Relaxed structures from a DFT study of Ga on In's site at the In core of the 90° Shockley partial in InP (F-43m)

They can include metastable forms and reference structures, such as a clean host or a free molecule. Learned potentials proposed many of the starting structures, and made any amorphous part.

The defect in the dipole's cell (GaIn287P288, charge +2), relaxed in r2SCAN:
576
Lattice="20.4103 -20.5032 0.021 22.9027 20.5032 -0.0398 0 0 16.707" pbc="T T T"
P 11.418 -10.673 0.015
In 28.279 -9.82 0.003
P 21.136 -7.261 0.006
P 28.304 -7.268 0.007
In 16.331 -6.392 0.003
In 23.545 -6.397 0.004
In 30.704 -6.434 0.026
P 30.782 -3.868 0.01
P 37.692 -3.931 -0.004
P 16.474 -3.834 0.006
P 23.691 -3.837 0
In 18.926 -2.985 0.008
In 26.099 -2.96 -0.006
P 19.329 -0.448 0.026
In 21.745 0.439 -0.006
P 36.88 2.935 -0.012
P 22.059 2.986 -0.002
In 17.346 3.908 0.024
In 24.481 3.861 -0.01
P 17.44 6.445 0.009
P 24.595 6.415 -0.005
P 31.883 6.355 0.035
In 12.678 7.226 -0.005
In 34.307 7.245 -0.012
In 19.833 7.282 -0.002
In 27.017 7.257 -0.002
P 12.658 9.768 0.001
P 19.837 9.83 0.004
P 27.051 9.819 -0.01
In 15.045 10.628 0.035
In 22.233 10.687 -0.011
In 29.471 10.67 0.001
P 22.175 13.244 -0.019
P 29.439 13.237 -0.025
In 17.391 14.024 -0.005
In 24.578 14.09 -0.03
P 14.938 3.166 0.109
In 31.866 3.776 0.109
P 15.005 13.174 0.09
In 14.57 0.626 0.223
In 33.184 -3.088 0.288
P 33.934 -0.617 0.898
In 12.047 0.685 1.402
P 36.007 -0.631 1.737
In 12.664 -6.283 2.042
P 12.73 -3.684 1.958
P 30.048 -0.501 2.005
In 4.667 0.429 2.049
In 25.38 0.444 1.995
In 40.848 0.447 2.033
P 11.6 3.151 1.973
In 6.766 3.903 1.996
Ga 13.815 3.978 2.036
In 9.076 7.278 2.041
In 23.219 17.505 2.04
P 22.849 20.055 2.037
P 17.629 -17.507 2.083
In 20.036 -16.645 2.086
P 19.913 -14.092 2.088
P 27.092 -14.065 2.073
In 15.028 -13.266 2.094
In 22.315 -13.236 2.086
P 15.035 -10.684 2.091
P 22.285 -10.682 2.088
P 29.453 -10.688 2.087
In 31.863 -9.901 2.09
In 10.215 -9.778 2.107
In 17.462 -9.822 2.094
In 24.683 -9.818 2.089
P 31.845 -7.366 2.095
P 17.515 -7.254 2.103
P 24.72 -7.265 2.089
P 10.232 -7.186 2.087
In 19.944 -6.406 2.096
In 27.12 -6.421 2.089
P 27.225 -3.864 2.079
P 5.199 -3.848 2.088
P 20.095 -3.845 2.104
In 36.513 -3.144 2.1
In 7.628 -3.015 2.106
In 22.522 -2.97 2.086
In 29.622 -3.042 2.095
In 15.268 -2.939 2.074
P 7.126 -0.467 2.062
P 22.935 -0.429 2.067
In 18.234 0.43 2.143
P 4.408 2.981 2.059
P 18.491 2.98 2.095
P 25.701 2.99 2.065
In 35.544 3.718 2.075
In 28.159 3.819 2.072
In 20.891 3.852 2.091
P 13.849 6.342 2.082
P 35.508 6.316 2.064
P 20.999 6.407 2.089
P 28.241 6.387 2.08
In 16.231 7.242 2.095
In 30.675 7.23 2.127
In 23.401 7.273 2.085
P 16.233 9.787 2.117
P 23.43 9.831 2.08
P 30.705 9.814 2.09
In 18.626 10.65 2.094
In 25.841 10.681 2.077
P 18.579 13.204 2.093
P 25.799 13.243 2.064
In 20.965 14.078 2.073
In 28.213 14.091 2.064
P 20.834 16.636 2.052
In 34.225 -6.539 2.223
P 15.835 -0.438 2.172
P 33.033 2.881 2.247
P 34.165 -4.002 2.41
In 32.351 0.413 2.648
P 12.03 -0.329 3.908
P 39.567 -0.439 4.049
In 28.827 0.424 4.038
In 37.083 0.427 3.986
P 14.829 3.057 4.011
In 11.587 -2.875 4.107
P 26.44 -0.441 4.133
In 1.138 0.434 4.145
In 7.841 0.665 4.147
P 36.853 2.97 4.144
P 7.974 3.144 4.128
In 17.272 3.842 4.147
In 39.29 3.84 4.124
In 10.405 3.922 4.066
P 10.267 6.453 4.135
In 12.674 7.261 4.145
P 29.497 13.296 4.149
P 24.438 16.644 4.133
In 19.637 17.524 4.128
P 21.241 -17.519 4.171
In 23.631 -16.65 4.17
P 16.276 -14.103 4.175
P 23.509 -14.103 4.175
In 18.695 -13.244 4.175
In 25.896 -13.239 4.168
P 11.42 -10.684 4.189
P 18.676 -10.684 4.177
P 25.856 -10.695 4.176
In 28.252 -9.867 4.173
In 13.832 -9.771 4.169
In 21.089 -9.829 4.177
P 21.139 -7.272 4.179
P 28.249 -7.33 4.178
P 13.86 -7.18 4.15
In 30.662 -6.595 4.189
In 16.312 -6.367 4.188
In 23.544 -6.403 4.175
In 9.021 -6.293 4.18
P 30.64 -4.073 4.167
P 37.703 -3.907 4.201
P 16.427 -3.8 4.199
P 23.685 -3.848 4.171
P 9.046 -3.677 4.167
In 3.937 -3.008 4.17
In 18.9 -2.97 4.186
In 26.09 -2.987 4.165
P 3.559 -0.455 4.16
P 19.338 -0.436 4.25
In 21.777 0.436 4.183
In 14.572 0.483 4.17
P 29.354 2.944 4.183
P 22.075 2.985 4.171
In 24.497 3.853 4.158
P 31.878 6.347 4.239
P 17.402 6.394 4.185
P 24.611 6.415 4.165
In 34.309 7.23 4.159
In 19.803 7.25 4.174
In 27.031 7.27 4.165
P 12.648 9.8 4.165
P 19.825 9.805 4.177
P 27.074 9.84 4.161
In 15.052 10.612 4.211
In 22.221 10.674 4.168
In 29.496 10.711 4.17
P 22.172 13.232 4.16
In 17.392 14.041 4.186
In 24.573 14.085 4.151
In 31.848 3.768 4.33
P 15.025 13.149 4.264
In 32.925 -3.126 4.489
P 32.249 -0.637 5.126
P 30.171 -0.635 5.949
P 36.121 -0.503 6.13
In 40.82 0.436 6.137
In 11.379 0.647 6.114
In 29.582 -3.129 6.24
In 7.642 -2.999 6.236
In 25.351 0.458 6.248
P 4.425 2.988 6.232
P 18.444 2.986 6.243
P 11.461 3.136 6.242
In 20.866 3.842 6.244
In 28.124 3.849 6.245
In 13.891 3.929 6.214
P 35.557 6.403 6.249
In 9.081 7.287 6.228
In 25.844 10.678 6.249
P 25.805 13.243 6.237
In 20.974 14.095 6.245
In 28.22 14.094 6.234
P 20.837 16.654 6.22
In 23.224 17.519 6.219
P 22.857 20.07 6.18
P 17.609 -17.515 6.254
In 20.025 -16.656 6.257
P 19.904 -14.101 6.266
P 27.098 -14.054 6.264
In 15.071 -13.222 6.264
In 22.308 -13.245 6.266
P 15.052 -10.653 6.253
P 22.278 -10.689 6.268
P 29.458 -10.678 6.261
In 31.867 -9.886 6.282
In 10.216 -9.784 6.277
In 17.478 -9.813 6.264
In 24.675 -9.826 6.262
P 17.529 -7.251 6.261
P 24.706 -7.275 6.267
P 31.849 -7.347 6.297
P 10.23 -7.191 6.272
In 19.955 -6.405 6.266
In 27.108 -6.449 6.268
In 12.668 -6.311 6.258
P 27.188 -3.897 6.265
P 5.214 -3.842 6.252
P 20.103 -3.849 6.262
P 12.732 -3.711 6.258
In 36.506 -3.05 6.272
In 22.528 -2.978 6.262
In 15.24 -2.891 6.293
P 7.151 -0.443 6.272
P 22.941 -0.439 6.266
In 4.689 0.436 6.252
In 18.073 0.445 6.3
P 25.682 3.001 6.256
In 35.638 3.842 6.274
In 6.782 3.916 6.266
P 20.994 6.401 6.26
P 28.23 6.409 6.261
P 13.845 6.46 6.251
In 16.251 7.269 6.278
In 23.401 7.265 6.251
In 30.662 7.256 6.304
P 16.247 9.811 6.301
P 23.433 9.827 6.253
P 30.7 9.832 6.266
In 18.642 10.656 6.267
P 18.595 13.205 6.265
In 34.238 -6.529 6.367
P 15.573 -0.331 6.378
P 33.219 2.939 6.429
P 34.19 -3.987 6.484
In 33.842 0.463 6.818
P 10.556 -0.496 8.186
In 29.123 0.431 8.193
In 37.36 0.404 8.162
P 21.241 -17.519 8.34
In 23.633 -16.652 8.347
P 23.52 -14.098 8.348
In 25.897 -13.196 8.346
P 25.879 -10.652 8.348
In 13.842 -9.801 8.349
In 28.282 -9.815 8.348
P 13.891 -7.226 8.326
In 16.33 -6.384 8.347
P 37.695 -3.925 8.349
P 16.472 -3.822 8.339
In 11.297 -2.994 8.286
In 26.099 -2.96 8.346
P 39.749 -0.452 8.268
P 19.329 -0.441 8.334
P 26.633 -0.433 8.264
In 1.144 0.432 8.319
In 21.745 0.444 8.325
P 36.883 2.937 8.341
P 7.954 3.034 8.337
P 22.051 2.992 8.338
P 29.386 2.972 8.312
P 15.006 3.123 8.34
In 24.475 3.863 8.338
In 39.296 3.855 8.317
P 24.595 6.418 8.346
P 10.265 6.484 8.324
In 34.306 7.245 8.342
In 12.674 7.277 8.348
P 12.655 9.809 8.347
P 27.051 9.823 8.344
In 22.242 10.696 8.343
P 29.439 13.24 8.333
P 22.187 13.255 8.334
In 17.395 14.031 8.349
In 24.591 14.104 8.328
P 24.464 16.664 8.305
In 19.64 17.495 8.315
P 16.281 -14.089 8.356
In 18.7 -13.233 8.357
P 11.418 -10.673 8.372
P 18.674 -10.672 8.358
In 21.089 -9.82 8.357
P 21.136 -7.26 8.361
P 28.305 -7.264 8.356
In 8.951 -6.396 8.366
In 23.546 -6.397 8.358
In 30.707 -6.436 8.374
P 30.783 -3.87 8.362
P 8.86 -3.829 8.362
P 23.691 -3.837 8.355
In 3.972 -2.99 8.353
In 18.926 -2.979 8.351
P 3.598 -0.438 8.365
In 8.203 0.494 8.41
In 17.388 3.913 8.36
In 10.307 3.961 8.363
P 31.882 6.355 8.389
P 17.447 6.453 8.365
In 19.841 7.29 8.353
In 27.017 7.26 8.351
P 19.846 9.839 8.358
In 15.051 10.64 8.391
In 29.47 10.672 8.356
P 15.009 13.185 8.443
In 31.864 3.775 8.464
In 33.185 -3.088 8.64
In 14.55 0.615 8.568
P 33.932 -0.615 9.251
In 12.086 0.606 9.909
P 36.006 -0.627 10.089
P 12.765 -3.736 10.308
In 25.374 0.445 10.345
P 17.637 -17.503 10.432
In 20.047 -16.644 10.434
P 19.918 -14.092 10.439
P 27.087 -14.043 10.424
In 15.03 -13.264 10.447
In 22.322 -13.238 10.439
P 15.036 -10.682 10.444
P 22.289 -10.683 10.44
P 29.451 -10.66 10.439
In 17.461 -9.815 10.447
In 24.687 -9.819 10.442
P 24.722 -7.266 10.442
In 19.941 -6.398 10.448
In 27.121 -6.42 10.44
In 12.676 -6.32 10.392
P 27.225 -3.863 10.432
In 22.518 -2.965 10.437
In 29.624 -3.046 10.448
In 15.289 -2.924 10.421
P 30.046 -0.504 10.36
P 22.926 -0.423 10.411
In 40.862 0.452 10.371
P 4.398 2.981 10.416
P 11.445 3.047 10.409
P 18.506 2.989 10.447
P 25.693 2.992 10.417
In 35.545 3.718 10.428
In 28.153 3.819 10.425
In 6.746 3.923 10.409
In 20.901 3.859 10.442
In 13.807 3.965 10.424
P 35.509 6.316 10.417
P 21.007 6.414 10.442
P 28.239 6.387 10.433
P 13.853 6.49 10.449
In 9.064 7.311 10.406
In 23.408 7.281 10.438
P 23.438 9.84 10.434
P 30.704 9.814 10.444
In 18.643 10.67 10.448
In 25.848 10.693 10.432
P 18.589 13.221 10.446
P 25.813 13.257 10.42
In 20.975 14.089 10.426
In 28.227 14.116 10.426
P 20.843 16.646 10.404
In 23.228 17.513 10.392
P 22.867 20.063 10.361
In 31.864 -9.887 10.45
In 10.213 -9.777 10.465
P 31.847 -7.354 10.451
P 10.232 -7.187 10.452
P 17.51 -7.243 10.453
P 5.228 -3.822 10.452
P 20.089 -3.836 10.454
In 36.514 -3.139 10.453
In 7.647 -2.928 10.484
P 15.899 -0.43 10.48
In 4.787 0.44 10.468
In 18.279 0.435 10.466
In 30.674 7.23 10.481
In 16.26 7.278 10.455
P 16.251 9.819 10.473
In 34.228 -6.532 10.578
P 7.241 -0.38 10.572
P 33.034 2.881 10.601
P 34.166 -3.996 10.764
In 32.349 0.413 11.001
P 12.352 -0.439 12.252
In 37.087 0.428 12.335
P 39.572 -0.435 12.387
In 28.821 0.423 12.391
P 21.235 -17.516 12.526
In 23.629 -16.652 12.532
P 16.279 -14.1 12.528
P 23.509 -14.102 12.529
In 18.698 -13.241 12.525
In 25.898 -13.237 12.53
P 11.422 -10.686 12.543
P 18.676 -10.68 12.528
P 25.856 -10.691 12.532
In 28.25 -9.857 12.531
In 13.834 -9.773 12.527
In 21.091 -9.827 12.528
P 21.137 -7.268 12.53
P 28.249 -7.321 12.533
P 13.862 -7.185 12.515
In 30.665 -6.595 12.549
In 16.31 -6.358 12.542
In 23.544 -6.402 12.528
In 9.027 -6.253 12.54
P 30.641 -4.072 12.523
P 23.681 -3.845 12.524
P 9.063 -3.639 12.54
In 3.933 -2.997 12.525
In 18.899 -2.961 12.541
In 26.088 -2.987 12.518
In 11.636 -2.901 12.455
P 3.533 -0.452 12.492
P 26.432 -0.439 12.486
In 1.128 0.438 12.482
In 21.785 0.44 12.536
P 29.351 2.942 12.535
P 14.927 2.986 12.508
P 22.071 2.991 12.531
P 36.856 2.971 12.496
P 7.89 3.109 12.495
In 17.32 3.843 12.528
In 39.294 3.843 12.474
In 24.494 3.855 12.513
In 10.272 3.965 12.493
P 17.414 6.397 12.54
P 24.613 6.417 12.519
P 10.263 6.498 12.484
In 34.309 7.229 12.512
In 12.662 7.302 12.535
In 19.811 7.256 12.53
In 27.033 7.274 12.518
P 12.647 9.835 12.535
P 19.83 9.809 12.531
P 27.078 9.844 12.515
In 22.226 10.677 12.523
In 29.5 10.72 12.524
P 22.174 13.235 12.513
P 29.508 13.305 12.505
In 17.396 14.048 12.54
In 24.575 14.088 12.505
P 24.436 16.645 12.485
In 19.639 17.528 12.479
P 37.705 -3.901 12.554
P 16.425 -3.789 12.559
P 19.349 -0.428 12.598
In 14.739 0.418 12.574
P 31.878 6.346 12.592
In 15.056 10.623 12.569
P 15.029 13.16 12.619
In 8.372 0.592 12.701
In 31.847 3.766 12.683
In 32.925 -3.123 12.844
P 32.248 -0.635 13.481
In 10.847 0.598 14.001
P 30.169 -0.634 14.303
P 36.126 -0.501 14.482
In 40.807 0.435 14.484
P 11.446 3.039 14.537
P 22.836 20.067 14.516
P 17.603 -17.515 14.608
In 20.017 -16.655 14.611
P 19.903 -14.099 14.618
P 27.088 -14.059 14.628
In 15.072 -13.22 14.619
In 22.309 -13.244 14.618
P 15.052 -10.651 14.614
P 22.277 -10.688 14.621
P 29.452 -10.666 14.62
In 10.216 -9.78 14.628
In 17.478 -9.81 14.617
In 24.676 -9.827 14.618
P 24.706 -7.275 14.621
P 10.232 -7.189 14.621
P 17.526 -7.248 14.615
In 19.952 -6.401 14.62
In 27.108 -6.448 14.626
In 12.668 -6.304 14.623
P 5.198 -3.857 14.6
P 27.187 -3.896 14.619
P 20.099 -3.845 14.619
P 12.736 -3.714 14.638
In 29.582 -3.128 14.595
In 22.526 -2.975 14.617
In 36.507 -3.049 14.626
In 7.602 -2.934 14.595
P 6.976 -0.443 14.601
P 22.933 -0.435 14.629
In 4.613 0.433 14.608
In 25.345 0.458 14.606
P 4.397 2.988 14.605
P 18.456 2.986 14.637
P 25.681 3.001 14.61
In 20.873 3.843 14.618
In 28.124 3.849 14.597
In 35.64 3.842 14.627
In 6.766 3.901 14.606
In 13.833 3.871 14.624
P 13.843 6.42 14.6
P 20.998 6.401 14.616
P 28.23 6.409 14.614
P 35.559 6.402 14.602
In 9.065 7.3 14.578
In 16.239 7.255 14.628
In 23.403 7.264 14.606
P 23.431 9.824 14.608
P 30.701 9.832 14.618
In 18.637 10.65 14.619
In 25.842 10.673 14.602
P 18.591 13.2 14.618
P 25.799 13.235 14.591
In 20.969 14.091 14.597
In 28.212 14.088 14.585
P 20.829 16.65 14.572
In 23.214 17.516 14.568
In 31.864 -9.885 14.657
P 31.849 -7.345 14.661
In 34.238 -6.528 14.723
In 15.24 -2.902 14.671
In 18.126 0.441 14.678
In 30.662 7.257 14.657
P 16.243 9.8 14.653
P 34.191 -3.985 14.839
P 15.659 -0.359 14.802
P 33.22 2.938 14.781
In 33.845 0.462 15.171
P 10.559 -0.422 16.383
In 29.123 0.433 16.546
In 37.361 0.402 16.518
In 11.268 -2.897 16.622
P 39.75 -0.454 16.625
P 26.634 -0.433 16.618
In 8.177 0.433 16.637
In 10.328 3.936 16.621
P 21.222 -17.519 16.701
In 23.614 -16.649 16.7
P 16.28 -14.09 16.711
P 23.513 -14.095 16.708
In 18.699 -13.234 16.71
In 25.895 -13.201 16.701
P 18.674 -10.673 16.711
P 25.876 -10.655 16.709
In 13.839 -9.794 16.709
In 21.088 -9.821 16.709
P 13.886 -7.217 16.694
In 8.95 -6.387 16.706
P 8.856 -3.824 16.69
In 3.948 -3.007 16.69
P 3.489 -0.467 16.701
In 1.07 0.428 16.679
P 7.976 2.995 16.669
P 29.388 2.974 16.664
In 39.292 3.854 16.672
P 10.259 6.466 16.656
P 24.442 16.648 16.657
In 19.636 17.492 16.67
